Calculations on BeMgSe2 in I-42d, #122 with HSE yield a p-type Fermi surface complexity factor calculated with the HSE06 hybrid functional of 1.0, a HSE06 hole effective mass along the lightest direction of 0.76 m0, a HSE06-calculated hole mass m_h along the highest-mass direction of 0.92 m0, a minimum vertical separation between the two highest valence bands near the VBM (HSE06) of 0.03 eV, an assured HSE06 complexity factor for holes of 1.0 and an assured HSE06 hole DOS effective mass of 0.84 m0.
Calculations on CuAl3P2Se2 in P-4m2 with HSE yield a p-type Fermi surface complexity factor calculated with the HSE06 hybrid functional of 1.4, a HSE06 hole effective mass along the lightest direction of 0.95 m0, a HSE06-calculated hole mass m_h along the highest-mass direction of 2.00 m0, a minimum vertical separation between the two highest valence bands near the VBM (HSE06) of 0.04 eV, an assured HSE06 complexity factor for holes of 1.3 and an assured HSE06 hole DOS effective mass of 1.28 m0.
Calculations on GaAl3N4 in Cmcm with HSE yield a p-type Fermi surface complexity factor calculated with the HSE06 hybrid functional of 2.5, a HSE06 hole effective mass along the lightest direction of 0.70 m0, a HSE06-calculated hole mass m_h along the highest-mass direction of 2.69 m0, a minimum vertical separation between the two highest valence bands near the VBM (HSE06) of 0.08 eV, an assured HSE06 complexity factor for holes of 2.5 and an assured HSE06 hole DOS effective mass of 2.27 m0.
Calculations on CdCu2GeSeS3 in Cm, #8 with HSE yield a p-type Fermi surface complexity factor calculated with the HSE06 hybrid functional of 1.5, a HSE06 hole effective mass along the lightest direction of 0.65 m0, a HSE06-calculated hole mass m_h along the highest-mass direction of 1.35 m0, a minimum vertical separation between the two highest valence bands near the VBM (HSE06) of 0.03 eV, an assured HSE06 complexity factor for holes of 1.5 and an assured HSE06 hole DOS effective mass of 1.06 m0.
With HSE, we obtain for AuTmS2 in R-3m, #166 (remark: without spin-orbit coupling) a p-type Fermi surface complexity factor calculated with the HSE06 hybrid functional of 2.0, a HSE06 hole effective mass along the lightest direction of 0.41 m0, a HSE06-calculated hole mass m_h along the highest-mass direction of 0.68 m0, a minimum vertical separation between the two highest valence bands near the VBM (HSE06) of 0.00 eV, an assured HSE06 complexity factor for holes of 2.0 and an assured HSE06 hole DOS effective mass of 0.89 m0.
With HSE, we obtain for AgTmS2 in Pnma, #62 (remark: without spin-orbit coupling) a p-type Fermi surface complexity factor calculated with the HSE06 hybrid functional of 1.0, a HSE06 hole effective mass along the lightest direction of 0.50 m0, a HSE06-calculated hole mass m_h along the highest-mass direction of 1.56 m0, a minimum vertical separation between the two highest valence bands near the VBM (HSE06) of 0.14 eV, an assured HSE06 complexity factor for holes of 1.0 and an assured HSE06 hole DOS effective mass of 0.78 m0.
With HSE, we obtain for chalcopyrite zinc silicon phosphide a p-type Fermi surface complexity factor calculated with the HSE06 hybrid functional of 1.1, a HSE06 hole effective mass along the lightest direction of 0.43 m0, a HSE06-calculated hole mass m_h along the highest-mass direction of 0.51 m0, a minimum vertical separation between the two highest valence bands near the VBM (HSE06) of 0.07 eV, an assured HSE06 complexity factor for holes of 1.1 and an assured HSE06 hole DOS effective mass of 0.51 m0.
With HSE, we obtain for Al2ZnAs2Te in Pmn2_1, #31 a p-type Fermi surface complexity factor calculated with the HSE06 hybrid functional of 1.4, a HSE06 hole effective mass along the lightest direction of 0.19 m0, a HSE06-calculated hole mass m_h along the highest-mass direction of 2.83 m0, a minimum vertical separation between the two highest valence bands near the VBM (HSE06) of 0.11 eV, an assured HSE06 complexity factor for holes of 1.4 and an assured HSE06 hole DOS effective mass of 0.54 m0.
Calculations on Cu2HgSiTe3S in Cm with HSE yield a p-type Fermi surface complexity factor calculated with the HSE06 hybrid functional of 1.2, a HSE06 hole effective mass along the lightest direction of 0.15 m0, a HSE06-calculated hole mass m_h along the highest-mass direction of 1.06 m0, a minimum vertical separation between the two highest valence bands near the VBM (HSE06) of 0.13 eV, an assured HSE06 complexity factor for holes of 1.2 and an assured HSE06 hole DOS effective mass of 0.35 m0.
With HSE, we obtain for AlCuTeS in I2_12_12_1, #24 a p-type Fermi surface complexity factor calculated with the HSE06 hybrid functional of 0.9, a HSE06 hole effective mass along the lightest direction of 0.39 m0, a HSE06-calculated hole mass m_h along the highest-mass direction of 1.10 m0, a minimum vertical separation between the two highest valence bands near the VBM (HSE06) of 0.18 eV, an assured HSE06 complexity factor for holes of 0.9 and an assured HSE06 hole DOS effective mass of 0.50 m0.
Calculations on Ag2MgSiS4 in I-4 with HSE yield a p-type Fermi surface complexity factor calculated with the HSE06 hybrid functional of 2.6, a HSE06 hole effective mass along the lightest direction of 1.13 m0, a HSE06-calculated hole mass m_h along the highest-mass direction of 2.38 m0, a minimum vertical separation between the two highest valence bands near the VBM (HSE06) of 0.57 eV, an assured HSE06 complexity factor for holes of 2.6 and an assured HSE06 hole DOS effective mass of 2.59 m0.
Calculations on MgCdTe2 in I-42d with HSE yield a p-type Fermi surface complexity factor calculated with the HSE06 hybrid functional of 1.8, a HSE06 hole effective mass along the lightest direction of 0.69 m0, a HSE06-calculated hole mass m_h along the highest-mass direction of 0.71 m0, a minimum vertical separation between the two highest valence bands near the VBM (HSE06) of 0.00 eV, an assured HSE06 complexity factor for holes of 1.8 and an assured HSE06 hole DOS effective mass of 1.04 m0.
Calculations on Mg3SbN in Pm-3m, #221 with HSE yield a p-type Fermi surface complexity factor calculated with the HSE06 hybrid functional of 2.1, a HSE06 hole effective mass along the lightest direction of 0.34 m0, a HSE06-calculated hole mass m_h along the highest-mass direction of 0.34 m0, a minimum vertical separation between the two highest valence bands near the VBM (HSE06) of 0.00 eV, an assured HSE06 complexity factor for holes of 2.1 and an assured HSE06 hole DOS effective mass of 0.56 m0.
Calculations on ordered In0.5Al0.5P in Cm, #8 with HSE yield a p-type Fermi surface complexity factor calculated with the HSE06 hybrid functional of 1.0, a HSE06 hole effective mass along the lightest direction of 0.38 m0, a HSE06-calculated hole mass m_h along the highest-mass direction of 1.29 m0, a minimum vertical separation between the two highest valence bands near the VBM (HSE06) of 0.05 eV, an assured HSE06 complexity factor for holes of 1.0 and an assured HSE06 hole DOS effective mass of 0.70 m0.
With HSE, we obtain for ordered Cd0.125Zn0.875Se in F-43m, #216 a p-type Fermi surface complexity factor calculated with the HSE06 hybrid functional of 1.9, a HSE06 hole effective mass along the lightest direction of 0.71 m0, a HSE06-calculated hole mass m_h along the highest-mass direction of 0.71 m0, a minimum vertical separation between the two highest valence bands near the VBM (HSE06) of 0.00 eV, an assured HSE06 complexity factor for holes of 1.9 and an assured HSE06 hole DOS effective mass of 1.09 m0.
With HSE, we obtain for Be2TeSe in I-42d a p-type Fermi surface complexity factor calculated with the HSE06 hybrid functional of 1.0, a HSE06 hole effective mass along the lightest direction of 0.50 m0, a HSE06-calculated hole mass m_h along the highest-mass direction of 0.58 m0, a minimum vertical separation between the two highest valence bands near the VBM (HSE06) of 0.04 eV, an assured HSE06 complexity factor for holes of 1.0 and an assured HSE06 hole DOS effective mass of 0.54 m0.
With HSE, we obtain for ordered ZnBe2Se0.5S2.5 in Cm, #8 a p-type Fermi surface complexity factor calculated with the HSE06 hybrid functional of 1.1, a HSE06 hole effective mass along the lightest direction of 0.35 m0, a HSE06-calculated hole mass m_h along the highest-mass direction of 1.40 m0, an assured HSE06 complexity factor for holes of 1.1 and an assured HSE06 hole DOS effective mass of 0.72 m0.
Calculations on kesterite SnBeCu2Se4 with HSE yield a p-type Fermi surface complexity factor calculated with the HSE06 hybrid functional of 1.4, a HSE06 hole effective mass along the lightest direction of 0.63 m0, a HSE06-calculated hole mass m_h along the highest-mass direction of 0.78 m0, a minimum vertical separation between the two highest valence bands near the VBM (HSE06) of 0.00 eV, an assured HSE06 complexity factor for holes of 1.4 and an assured HSE06 hole DOS effective mass of 0.92 m0.
Calculations on ordered BeSe0.5S0.5 in R3m, #160 with HSE yield a p-type Fermi surface complexity factor calculated with the HSE06 hybrid functional of 1.2, a HSE06 hole effective mass along the lightest direction of 0.35 m0, a HSE06-calculated hole mass m_h along the highest-mass direction of 1.81 m0, a minimum vertical separation between the two highest valence bands near the VBM (HSE06) of 0.18 eV, an assured HSE06 complexity factor for holes of 1.2 and an assured HSE06 hole DOS effective mass of 0.54 m0.
With HSE, we obtain for chalcopyrite CuBSe2 in I-42d, #122 a p-type Fermi surface complexity factor calculated with the HSE06 hybrid functional of 1.0, a HSE06 hole effective mass along the lightest direction of 0.39 m0, a HSE06-calculated hole mass m_h along the highest-mass direction of 0.65 m0, a minimum vertical separation between the two highest valence bands near the VBM (HSE06) of 0.25 eV, an assured HSE06 complexity factor for holes of 1.0 and an assured HSE06 hole DOS effective mass of 0.52 m0.
With HSE, we obtain for zinc-blende beryllium telluride a p-type Fermi surface complexity factor calculated with the HSE06 hybrid functional of 2.2, a HSE06 hole effective mass along the lightest direction of 0.37 m0, a HSE06-calculated hole mass m_h along the highest-mass direction of 0.37 m0, a minimum vertical separation between the two highest valence bands near the VBM (HSE06) of 0.00 eV, an assured HSE06 complexity factor for holes of 2.2 and an assured HSE06 hole DOS effective mass of 0.63 m0.
Calculations on Be3ZnSe4 in C2, #5 with HSE yield a p-type Fermi surface complexity factor calculated with the HSE06 hybrid functional of 1.6, a HSE06 hole effective mass along the lightest direction of 0.57 m0, a HSE06-calculated hole mass m_h along the highest-mass direction of 0.66 m0, a minimum vertical separation between the two highest valence bands near the VBM (HSE06) of 0.02 eV, an assured HSE06 complexity factor for holes of 1.6 and an assured HSE06 hole DOS effective mass of 0.81 m0.
Calculations on ordered GeSe0.75S0.25 in Pmn2_1, #31 with HSE yield a p-type Fermi surface complexity factor calculated with the HSE06 hybrid functional of 4.6, a HSE06 hole effective mass along the lightest direction of 0.21 m0, a HSE06-calculated hole mass m_h along the highest-mass direction of 3.53 m0, a minimum vertical separation between the two highest valence bands near the VBM (HSE06) of 0.00 eV, an assured HSE06 complexity factor for holes of 4.6 and an assured HSE06 hole DOS effective mass of 1.13 m0.
Calculations on ordered Cd0.5Zn0.5BeTe2 in P2_1, #4 with HSE yield a p-type Fermi surface complexity factor calculated with the HSE06 hybrid functional of 0.9, a HSE06 hole effective mass along the lightest direction of 0.33 m0, a HSE06-calculated hole mass m_h along the highest-mass direction of 0.97 m0, a minimum vertical separation between the two highest valence bands near the VBM (HSE06) of 0.08 eV, an assured HSE06 complexity factor for holes of 0.9 and an assured HSE06 hole DOS effective mass of 0.43 m0.
With HSE, we obtain for CdAg2GeTeSe3 in Cm, #8 a p-type Fermi surface complexity factor calculated with the HSE06 hybrid functional of 1.3, a HSE06 hole effective mass along the lightest direction of 0.19 m0, a HSE06-calculated hole mass m_h along the highest-mass direction of 2.76 m0, a minimum vertical separation between the two highest valence bands near the VBM (HSE06) of 0.16 eV, an assured HSE06 complexity factor for holes of 1.3 and an assured HSE06 hole DOS effective mass of 0.52 m0.
Calculations on GaAgSi3H2Br2Cl in P-1, #2 with HSE yield a p-type Fermi surface complexity factor calculated with the HSE06 hybrid functional of 3.9, a HSE06 hole effective mass along the lightest direction of 0.23 m0, a minimum vertical separation between the two highest valence bands near the VBM (HSE06) of 0.04 eV, an assured HSE06 complexity factor for holes of 3.9 and an assured HSE06 hole DOS effective mass of 1.16 m0.